Simulation summary

1. trigonal NaLaSe2 (space group P-3m1, trigonal): PET-OMAD-S (machine-learned potential) elastic stiffness coefficient c44 18.68 GPa, Poisson's ratio ν_H in the Hill approximation 0.275, v_L (polycrystal) 3.425 km/s, aggregate shear-wave velocity V_S 1.909 km/s, Debye temperature (elastic) 207.2 K
2. tetragonal CrFe2ZnN (space group P4/mmm, tetragonal): MACE-MPA-0 (machine-learned potential) elastic stiffness coefficient c44 68.25 GPa, Poisson's ratio ν_H in the Hill approximation 0.272, v_L (polycrystal) 5.829 km/s, aggregate shear-wave velocity V_S 3.263 km/s, Debye temperature (elastic) 485.9 K
3. tetragonal CuZnHgBTe4 (space group I-4, tetragonal): MACE-MPA-0 (machine-learned potential) elastic stiffness coefficient c44 26.33 GPa, Poisson's ratio ν_H in the Hill approximation 0.315, v_L (polycrystal) 3.351 km/s, aggregate shear-wave velocity V_S 1.741 km/s, Debye temperature (elastic) 192.1 K
4. cubic MgYAu2 (space group Fm-3m, cubic): r²SCAN elastic stiffness coefficient c44 13.46 GPa, Poisson's ratio ν_H in the Hill approximation 0.415, v_L (polycrystal) 3.344 km/s, aggregate shear-wave velocity V_S 1.272 km/s, Debye temperature (elastic) 157.1 K